| Crystal | Case | Method | Remark | Loss of lattice thermal conductivity (LTC) at 300 K [%] | Extra thermal resistivity at T = 300 K [m K/kW] |
|---|---|---|---|---|---|
| GaSb | antimony vacancies, defects of charge +3 at 1 × 10²⁰ cm⁻³, no scattering by free electrons or holes | PBEsol (partly with r2SCAN force constants) + T-matrix and Boltzmann transport | the same calculation in r2SCAN missed its lab check on dopants that give free carriers; the defect's scattering is probably a little low; the host's gap nearly or wholly closes in this functional; a lower structure may have been missed; this charge state may not be the stable one | 72 | 87 |
| AlN | nickel at the aluminum position, q = -2, spin 1/2, defects at 1×10²⁶ m⁻³, phonon-electron scattering omitted, mean over crystal directions | PBEsol (partly with r2SCAN force constants) + T-matrix and Boltzmann transport | the same calculation in r2SCAN missed its lab check on dopants that give free carriers; the defect's scattering is probably a little low; leaves out scattering by the defect's spin or reorientation; sensitive to a small gap between the defect's levels | 63 | 5.6 |